Simulation summary

With r2SCAN meta-GGA, we obtain for an O atom (bonded to 2 Ga and 1 Zn; 3.98 Å from the defect) at an O vacancy (charge +2; the missing O was bonded to 2 Ga and 1 Zn; nearest metals Zn at 2.8 Å, Ga at 2.9 Å, Ga at 3.0 Å, Zn at 3.0 Å and Ga at 3.3 Å) in amorphous Ga-Zn mixed oxide with a molar Ga-to-Zn ratio of 1:2 (remark: not checked against measurements; a learned potential made the glass; includes a lasting rearrangement of the glass; without the cell's charged background, about 0.2 eV higher per unit of positive charge; with the core hole its sign may differ) an initial-state O 1s binding-energy shift (relative to its element's mean in the defect-free film) of 0.30 eV and an initial-state O 1s binding-energy shift (relative to the same atom without the defect) of 0.14 eV.
Calculations on an O atom (bonded to 1 In and 2 Zn; 2.68 Å from the defect) at an O vacancy (charge +2; the missing O was bonded to 4 In; nearest metals In at 1.7 Å, In at 2.5 Å, In at 2.7 Å, In at 2.7 Å and Zn at 3.5 Å) in amorphous In-Zn mixed oxide with a molar In-to-Zn ratio of 1:1 with r2SCAN meta-GGA (remark: not checked against measurements; a learned potential made the glass; the structure isn't a minimum in HSE06; without the cell's charged background, about 0.2 eV higher per unit of positive charge; with the core hole its sign may differ) yield an initial-state O 1s binding-energy shift (relative to its element's mean in the defect-free film) of 0.10 eV and an initial-state O 1s binding-energy shift (relative to the same atom without the defect) of 0.50 eV.
With r2SCAN meta-GGA, we obtain for an O atom (bonded to 1 In and 2 Ga; 3.64 Å from the defect) at interstitial H (charge -1; as a hydroxyl; nearest metals Ga at 2.4 Å, Ga at 2.4 Å, In at 3.0 Å, In at 3.0 Å and Zn at 3.3 Å) in amorphous multicomponent oxide with In, Ga and Zn cations in a mole ratio of 3:1:1 (remark: not checked against measurements; a learned potential made the glass; metals trap two of the electrons, and in HSE06 such forms are almost never as stable as charge +1; includes a lasting rearrangement of the glass; without the cell's charged background, about 0.2 eV higher per unit of positive charge; with the core hole its sign may differ) an initial-state O 1s binding-energy shift (relative to its element's mean in the defect-free film) of 0.13 eV and an initial-state O 1s binding-energy shift (relative to the same atom without the defect) of -0.07 eV.
Calculations on an O atom (bonded to 2 In and 1 Ga; 2.61 Å from the defect) at an O vacancy (charge 0; the missing O was bonded to 3 In and 1 Ga; nearest metals In at 1.9 Å, In at 2.1 Å, In at 2.3 Å, Ga at 2.9 Å and Zn at 3.3 Å) in amorphous multicomponent oxide with In, Ga and Zn cations in a mole ratio of 3:1:2 with r2SCAN meta-GGA (remark: not checked against measurements; a learned potential made the glass; with the core hole its sign may differ) yield an initial-state O 1s binding-energy shift (relative to its element's mean in the defect-free film) of 0.12 eV and an initial-state O 1s binding-energy shift (relative to the same atom without the defect) of 0.15 eV.
With r2SCAN meta-GGA, we obtain for an O atom (bonded to 1 In and 2 Zn; 2.73 Å from the defect) at interstitial H (charge -1; as a hydroxyl; nearest metals Zn at 2.5 Å, Zn at 2.5 Å, Zn at 2.5 Å, Zn at 2.8 Å and Ga at 3.2 Å) in amorphous multicomponent oxide with In, Ga and Zn cations in a mole ratio of 1:1:4 (remark: not checked against measurements; a learned potential made the glass; it may ionize in a larger cell; metals trap two of the electrons, and in HSE06 such forms are almost never as stable as charge +1; without the cell's charged background, about 0.2 eV higher per unit of positive charge; with the core hole its sign may differ) an initial-state O 1s binding-energy shift (relative to its element's mean in the defect-free film) of -0.87 eV and an initial-state O 1s binding-energy shift (relative to the same atom without the defect) of -0.25 eV.
Calculations on an O atom (neighbours Zn at 1.90 Å (which has 3 O), Zn at 1.98 Å (4 O), Zn at 2.02 Å (4 O), In at 2.44 Å (6 O); 2.45 Å from the defect) at an O vacancy (charge +2; the missing O was bonded to 4 Zn; nearest metals Zn at 2.0 Å, Zn at 2.1 Å, Zn at 2.3 Å, Zn at 2.5 Å and Zn at 3.3 Å) in amorphous In-Zn oxide (In:Zn = 1:5) with r2SCAN meta-GGA (remark: not checked against measurements; a learned potential made the glass; includes a lasting rearrangement of the glass; without the cell's charged background, about 0.2 eV higher per unit of positive charge; with the core hole its sign may differ) yield an initial-state O 1s binding-energy shift (relative to its element's mean in the defect-free film) of 0.65 eV and an initial-state O 1s binding-energy shift (relative to the same atom without the defect) of 0.62 eV.
With r2SCAN meta-GGA, we obtain for an O atom (bonded to 3 Ga; 2.59 Å from the defect) at an O vacancy (charge 0; the missing O was bonded to 3 Ga; nearest metals Ga at 1.4 Å, Ga at 1.5 Å, Ga at 2.8 Å, Ga at 3.4 Å and Ga at 3.6 Å) in amorphous Ga-Zn mixed oxide with a molar Ga-to-Zn ratio of 2:1 (remark: not checked against measurements; a learned potential made the glass; includes a lasting rearrangement of the glass; with the core hole its sign may differ) an initial-state O 1s binding-energy shift (relative to its element's mean in the defect-free film) of 0.30 eV and an initial-state O 1s binding-energy shift (relative to the same atom without the defect) of -0.34 eV.
Calculations on an O atom (of a hydroxyl; neighbours Ga at 1.87 Å (which has 5 O), Ga at 1.94 Å (5 O); H at 0.994 Å; 0.99 Å from the defect) at interstitial H (charge +1; as a hydroxyl; nearest metals Ga at 2.4 Å, Ga at 2.4 Å, Ga at 2.6 Å, Zn at 2.7 Å and Zn at 3.1 Å) in amorphous Ga-Zn mixed oxide with a molar Ga-to-Zn ratio of 5:1 with r2SCAN meta-GGA (remark: not checked against measurements; a learned potential made the glass; without the cell's charged background, about 0.2 eV higher per unit of positive charge; with the core hole its sign may differ) yield an initial-state O 1s binding-energy shift (relative to its element's mean in the defect-free film) of 0.52 eV and an initial-state O 1s binding-energy shift (relative to the same atom without the defect) of 0.79 eV.
With r2SCAN meta-GGA, we obtain for an O atom (bonded to 2 In and 2 Zn; 3.50 Å from the defect) at interstitial H (charge +1; as a hydroxyl; nearest metals Zn at 2.5 Å, Zn at 2.6 Å, In at 2.8 Å, In at 2.8 Å and In at 3.2 Å) in amorphous multicomponent oxide with In, Ga and Zn cations in a mole ratio of 2:1:2 (remark: not checked against measurements; a learned potential made the glass; includes a lasting rearrangement of the glass; without the cell's charged background, about 0.2 eV higher per unit of positive charge; with the core hole its sign may differ) an initial-state O 1s binding-energy shift (relative to its element's mean in the defect-free film) of 0.11 eV and an initial-state O 1s binding-energy shift (relative to the same atom without the defect) of 0.49 eV.
Calculations on an O atom (bonded to 3 Ga; 3.06 Å from the defect) (the higher in shift of 2 such) at an O vacancy (charge 0; the missing O was bonded to 1 In and 2 Ga; nearest metals In at 1.8 Å, Ga at 1.8 Å, Ga at 3.0 Å, Ga at 3.1 Å and Ga at 3.5 Å) in amorphous In-Ga mixed oxide with a molar In-to-Ga ratio of 1:5 with r2SCAN meta-GGA (remark: not checked against measurements; a learned potential made the glass; with the core hole its sign may differ) yield an initial-state O 1s binding-energy shift (relative to its element's mean in the defect-free film) of 0.43 eV and an initial-state O 1s binding-energy shift (relative to the same atom without the defect) of -0.09 eV.
With r2SCAN meta-GGA, we obtain for an O atom (bonded to 1 In, 1 Ga and 2 Zn; 3.16 Å from the defect) at an O vacancy holding one H (charge +1; as H on metal; the missing O was bonded to 2 In and 2 Zn; nearest metals Zn at 1.7 Å, In at 2.2 Å, In at 2.5 Å, Zn at 2.7 Å and Ga at 3.2 Å) in amorphous multicomponent oxide with In, Ga and Zn cations in a mole ratio of 1:1:2 (remark: not checked against measurements; a learned potential made the glass; without the cell's charged background, about 0.2 eV higher per unit of positive charge; with the core hole its sign may differ) an initial-state O 1s binding-energy shift (relative to its element's mean in the defect-free film) of 0.64 eV and an initial-state O 1s binding-energy shift (relative to the same atom without the defect) of 0.17 eV.
Calculations on an O atom (bonded to 2 In and 1 Ga; 2.87 Å from the defect) at interstitial H (charge -1; as H on metal; nearest metals In at 1.9 Å, In at 1.9 Å, Zn at 2.3 Å, In at 2.7 Å and Ga at 3.3 Å) in amorphous multicomponent oxide with In, Ga and Zn cations in a mole ratio of 3:2:1 with r2SCAN meta-GGA (remark: not checked against measurements; a learned potential made the glass; usually not the lowest form at this charge; without the cell's charged background, about 0.2 eV higher per unit of positive charge; with the core hole its sign may differ) yield an initial-state O 1s binding-energy shift (relative to its element's mean in the defect-free film) of -0.20 eV and an initial-state O 1s binding-energy shift (relative to the same atom without the defect) of -0.17 eV.
With r2SCAN meta-GGA, we obtain for an O atom (bonded to 1 Ga and 3 Zn; 2.49 Å from the defect) (the higher in shift of 2 such) at an O vacancy holding one H (charge +1; as H on metal; the missing O was bonded to 5 Zn; nearest metals Zn at 1.9 Å, Zn at 2.3 Å, Zn at 2.3 Å, Zn at 2.4 Å and Zn at 2.7 Å) in amorphous Ga-Zn oxide (Ga:Zn = 1:5) (remark: not checked against measurements; a learned potential made the glass; without the cell's charged background, about 0.2 eV higher per unit of positive charge; with the core hole its sign may differ) an initial-state O 1s binding-energy shift (relative to its element's mean in the defect-free film) of 0.51 eV and an initial-state O 1s binding-energy shift (relative to the same atom without the defect) of 0.34 eV.
With r2SCAN meta-GGA, we obtain for an O atom (bonded to 3 In and 1 Zn; 3.12 Å from the defect) at an O vacancy holding two H (charge +2; as one H on metal and a hydroxyl; the missing O was bonded to 4 Zn; nearest metals Zn at 1.9 Å, Zn at 1.9 Å, Zn at 2.0 Å, Zn at 2.0 Å and Ga at 3.6 Å) in amorphous In-Ga-Zn oxide (In:Ga:Zn = 5:1:6) (remark: not checked against measurements; a learned potential made the glass; without the cell's charged background, about 0.2 eV higher per unit of positive charge; with the core hole its sign may differ) an initial-state O 1s binding-energy shift (relative to its element's mean in the defect-free film) of 0.22 eV and an initial-state O 1s binding-energy shift (relative to the same atom without the defect) of 0.07 eV.
Calculations on an O atom (bonded to 3 Ga; 3.67 Å from the defect) at interstitial H (charge -1; as H on metal; nearest metals Ga at 1.5 Å, Ga at 2.6 Å, Ga at 3.4 Å, Ga at 3.4 Å and Ga at 3.5 Å) in Ga2O3 (amorphous) with r2SCAN meta-GGA (remark: not checked against measurements; a learned potential made the glass; usually not the lowest form at this charge; without the cell's charged background, about 0.2 eV higher per unit of positive charge; with the core hole its sign may differ) yield an initial-state O 1s binding-energy shift (relative to its element's mean in the defect-free film) of 0.41 eV and an initial-state O 1s binding-energy shift (relative to the same atom without the defect) of -0.07 eV.
Calculations on an O atom (bonded to 3 Ga; 3.56 Å from the defect) at interstitial H (charge -1; as H on metal; nearest metals In at 1.9 Å, In at 2.0 Å, Ga at 3.2 Å, Ga at 3.2 Å and In at 3.5 Å) in amorphous In-Ga oxide (In:Ga = 1:2) with r2SCAN meta-GGA (remark: not checked against measurements; a learned potential made the glass; usually not the lowest form at this charge; includes a lasting rearrangement of the glass; without the cell's charged background, about 0.2 eV higher per unit of positive charge; with the core hole its sign may differ) yield an initial-state O 1s binding-energy shift (relative to its element's mean in the defect-free film) of -0.40 eV and an initial-state O 1s binding-energy shift (relative to the same atom without the defect) of 0.02 eV.
With r2SCAN meta-GGA, we obtain for an O atom (bonded to 1 In and 2 Ga; 3.84 Å from the defect) at interstitial H (charge +1; as a hydroxyl; nearest metals In at 2.5 Å, In at 2.6 Å, In at 2.8 Å, Ga at 2.9 Å and In at 3.0 Å) in amorphous In-Ga mixed oxide with a molar In-to-Ga ratio of 2:1 (remark: not checked against measurements; a learned potential made the glass; includes a lasting rearrangement of the glass; without the cell's charged background, about 0.2 eV higher per unit of positive charge; with the core hole its sign may differ) an initial-state O 1s binding-energy shift (relative to its element's mean in the defect-free film) of 0.11 eV and an initial-state O 1s binding-energy shift (relative to the same atom without the defect) of 0.05 eV.
With r2SCAN meta-GGA, we obtain for an O atom (bonded to 3 In and 1 Zn; 2.89 Å from the defect) at interstitial H (charge -1; as a hydroxyl; nearest metals In at 2.5 Å, In at 2.6 Å, In at 2.7 Å, In at 2.7 Å and In at 3.0 Å) in amorphous In-Ga-Zn oxide (In:Ga:Zn = 10:1:1) (remark: not checked against measurements; a learned potential made the glass; it may ionize in a larger cell; metals trap two of the electrons, and in HSE06 such forms are almost never as stable as charge +1; includes a lasting rearrangement of the glass; without the cell's charged background, about 0.2 eV higher per unit of positive charge; with the core hole its sign may differ) an initial-state O 1s binding-energy shift (relative to its element's mean in the defect-free film) of 0.02 eV and an initial-state O 1s binding-energy shift (relative to the same atom without the defect) of -0.25 eV.
Calculations on an O atom (bonded to 2 In and 1 Ga; 3.90 Å from the defect) at an O vacancy with one H 4.0 Å away (charge +1; as H on metal; the missing O was bonded to 1 In and 2 Zn; the metals nearest to the vacant site are Zn at 1.8 Å, In at 2.2 Å, Zn at 2.3 Å, In at 2.8 Å and Ga at 3.1 Å) in amorphous InGaZnO4 generated with a cooling rate of 270 K/ps with r2SCAN meta-GGA (remark: not checked against measurements; a learned potential made the glass; includes a lasting rearrangement of the glass; without the cell's charged background, about 0.2 eV higher per unit of positive charge; with the core hole its sign may differ) yield an initial-state O 1s binding-energy shift (relative to its element's mean in the defect-free film) of 0.05 eV and an initial-state O 1s binding-energy shift (relative to the same atom without the defect) of 0.02 eV.
With r2SCAN meta-GGA, we obtain for an O atom (bonded to 3 Ga and 1 Zn; 3.53 Å from the defect) at an O vacancy (charge +2; the missing O was bonded to 1 Ga and 3 Zn; nearest metals Ga at 2.1 Å, Zn at 2.2 Å, Zn at 2.3 Å, Zn at 2.4 Å and Zn at 3.7 Å) in amorphous Ga-Zn oxide (Ga:Zn = 1:1) (remark: not checked against measurements; a learned potential made the glass; without the cell's charged background, about 0.2 eV higher per unit of positive charge; with the core hole its sign may differ) an initial-state O 1s binding-energy shift (relative to its element's mean in the defect-free film) of 0.07 eV and an initial-state O 1s binding-energy shift (relative to the same atom without the defect) of 0.23 eV.
With r2SCAN meta-GGA, we obtain for an O atom (bonded to 4 Zn; 3.07 Å from the defect) at interstitial H (charge -1; as a hydroxyl; nearest metals Zn at 2.4 Å, Zn at 2.4 Å, In at 2.6 Å, In at 2.7 Å and Zn at 2.7 Å) in amorphous In-Zn mixed oxide with a molar In-to-Zn ratio of 1:2 (remark: not checked against measurements; a learned potential made the glass; it may ionize in a larger cell; metals trap two of the electrons, and in HSE06 such forms are almost never as stable as charge +1; includes a lasting rearrangement of the glass; without the cell's charged background, about 0.2 eV higher per unit of positive charge; with the core hole its sign may differ) an initial-state O 1s binding-energy shift (relative to its element's mean in the defect-free film) of 0.55 eV and an initial-state O 1s binding-energy shift (relative to the same atom without the defect) of 0.07 eV.
Calculations on an O atom (bonded to 2 In and 1 Ga; 3.92 Å from the defect) at an O vacancy (charge +2; the missing O was bonded to 1 In and 2 Ga; nearest metals Ga at 1.9 Å, Ga at 2.1 Å, In at 2.4 Å, In at 3.4 Å and In at 3.6 Å) in amorphous In-Ga mixed oxide with a molar In-to-Ga ratio of 1:1 with r2SCAN meta-GGA (remark: not checked against measurements; a learned potential made the glass; without the cell's charged background, about 0.2 eV higher per unit of positive charge; with the core hole its sign may differ) yield an initial-state O 1s binding-energy shift (relative to its element's mean in the defect-free film) of 0.41 eV and an initial-state O 1s binding-energy shift (relative to the same atom without the defect) of 0.06 eV.
Calculations on an O atom (bonded to 1 In and 3 Zn; to 1 In and 2 Zn without the defect; 3.21 Å from the defect) at two interstitial H from a split H2 (charge 0; as one H on metal and a hydroxyl; the metals nearest to either H are Zn at 1.6 Å, Zn at 1.7 Å, In at 2.6 Å, Zn at 2.6 Å and In at 2.6 Å) in amorphous In-Zn mixed oxide with a molar In-to-Zn ratio of 2:1 with r2SCAN meta-GGA (remark: not checked against measurements; a learned potential made the glass; with the core hole its sign may differ) yield an initial-state O 1s binding-energy shift (relative to its element's mean in the defect-free film) of 0.29 eV and an initial-state O 1s binding-energy shift (relative to the same atom without the defect) of 0.23 eV.
Calculations on an O atom (neighbours Ga at 1.83 Å (which has 4 O), Zn at 1.95 Å (4 O), Ga at 1.96 Å (3 O); 2.96 Å from the defect) at an O vacancy with one H 2.0 Å away (charge -1; as H on metal; the missing O was bonded to 1 In and 2 Ga; the metals nearest to the vacant site are Ga at 1.5 Å, In at 1.6 Å, Ga at 2.3 Å, Ga at 3.3 Å and Zn at 3.6 Å) in amorphous In-Ga-Zn oxide (In:Ga:Zn = 1:4:1) with r2SCAN meta-GGA (remark: not checked against measurements; a learned potential made the glass; metals trap two of the electrons, and in HSE06 such forms are almost never as stable as charge +1; without the cell's charged background, about 0.2 eV higher per unit of positive charge; with the core hole its sign may differ) yield an initial-state O 1s binding-energy shift (relative to its element's mean in the defect-free film) of 0.41 eV and an initial-state O 1s binding-energy shift (relative to the same atom without the defect) of -0.34 eV.